| compound | symmetry | case | method | remark | result |
|---|---|---|---|---|---|
| In3Al2P4As | C2 | - | PET-OMAD-S (machine-learned potential) | - | polycrystalline shear modulus in the Voigt-Reuss-Hill approximation 32.58 GPa; E_VRH 84.40 GPa; ν_VRH 0.295; Vickers hardness H_V from an empirical formula 4.920 GPa; longitudinal wave velocity of the polycrystalline aggregate 5.181 km s⁻¹; v_t (polycrystal) 2.792 km s⁻¹ |
| Mg3Y3AgCuZn | #174 | neutral Zn_{i}, 27-atom supercell, referenced to the pure elements | r²SCAN | doubtful: a label or description may not fit the structure that was computed | E_form 0.7 eV |
| orthorhombic LaYO3 | #62 | (001)-oriented surface, 5.8 Å thin film | r²SCAN | - | VBM depth below vacuum 5.4 eV |
| CuMoO4-III | P-1 | (001) surface, 5.8 Å film | r²SCAN | not the ground state; doubtful: two programs disagree under PBEsol | maximum site-projected spin moment 0.676 μ_B |
| Zr3W3Al2C4 | P-3m1 | neutral C-on-Al antisite, 48-atom cell, from the pure elements | r²SCAN+rVV10 | - | E_form 4.1 eV |
| MgZn5S5Se | P3m1 | neutral Zn-on-Mg antisite, 48-atom cell | HSE06 | - | calculated largest gap near E_F 2.679 eV; calculated HOMO-LUMO gap 2.679 eV |
| Ta2CrC3 | #164 | neutral Cr_{Ta} (site 1 of 3), 48-atom supercell, referenced to the pure elements | r²SCAN+rVV10 | doubtful: it includes the strain energy of another functional's geometry | E_form 1.8 eV |
| ScTi2N2 | #71 | (010)-oriented surface, 4.1 Å thin film | PBEsol+DMFT | - | maximum dynamically screened moment of a d shell in the paramagnetic state 0.167 μ_B; largest instantaneous d-shell magnetic moment 1.493 μ_B; mass enhancement factor 1.207 |